Compound & Space group & lab value & Theory & Result \\
\hline
CaCrRhO4 & P21/m & - & r²SCAN+U & ρ$_{calc}$ 5.07 g/cm3; energy relative to the most stable decomposition products 43 meV atom⁻¹ \\
alpha-SnO & - & density = 6.45 g/cm³ (tP4), cohesive energy = 833 kJ/mol (heats of formation) & r²SCAN+rVV10 & ρ$_{calc}$ 6.52 g/cm3; energy relative to the most stable decomposition products 39 meV atom⁻¹; crystal binding energy relative to isolated atoms 4.58 eV per atom; density of states at the Fermi level 0.02 per eV per atom \\